Computed values

LaIr3Pt2 in P6/mmm (on the lattice of LaIr3Ni2) was studied in PBEsol, where its ρλ product along [001] equals 9.449 10⁻¹⁶ Ω m².
Within PBEsol, Ni2As (nickel arsenide) in P4/nmm, no. 129 (lattice fixed to that of Cu2As) is found to have a ρλ product along [001] of 10.20 10⁻¹⁶ Ω m².
Within r²SCAN+D3(BJ)-ATM, VAgGa2 intermetallic in P4/mmm, no. 123 is found to have a ρλ product along [001] of 17.46 10⁻¹⁶ Ω m².
Within PBEsol, Cu2PtIn in I4/mmm (on the lattice of Rh2PtIn) is found to have a ρλ product along [001] of 7.766 10⁻¹⁶ Ω m².
In3Ge in I4/mmm (on the lattice of In3Sn) was studied in PBEsol, where its ρλ product along [001] equals 7.270 10⁻¹⁶ Ω m².
Within r2SCAN, Ca2Pt3Zn in R-3m is found to have a ρλ product along [001] of 16.55 10⁻¹⁶ Ω m².
Within PBEsol, BaSrGa2Ge2 (barium strontium gallium germanide) in P4mm, no. 99 is found to have a ρλ product along [001] of 101.8 10⁻¹⁶ Ω m².
CaZrTiPt2 in I-4m2 was studied in r2SCAN, where its ρλ product along [001] equals 14.36 10⁻¹⁶ Ω m².
Within PBEsol, TiTaSi (titanium tantalum silicide) in P4/nmm, no. 129 is found to have a ρλ product along [001] of 22.32 10⁻¹⁶ Ω m².
La2InCuSi2 in P-6m2 was studied in r2SCAN (remark: doubtful: two programs disagree under PBEsol), where its ρλ product along [001] equals 112.1 10⁻¹⁶ Ω m².
Within r2SCAN, SrCu3Si2 (strontium copper silicide) in P6/mmm, no. 191 (lattice fixed to that of SrPt3Si2) is found to have a ρλ product along [001] of 8.802 10⁻¹⁶ Ω m².
LaIrGa3 intermetallic in I4mm, no. 107 was studied in r2SCAN, where its ρλ product along [001] equals 22.38 10⁻¹⁶ Ω m².